Simulation summary

Within HSE06, the (100) Pd$_{8}$As$_{2}$P surface (C2/m) (13.5 Å film) is found to have a work function of 4.7 eV.
Within HSE06, the (11$\bar{2}$0) Bi$_{2}$AsS surface (R$\bar{3}$m) (8.0 Å film) is found to have a work function of 4.0 eV.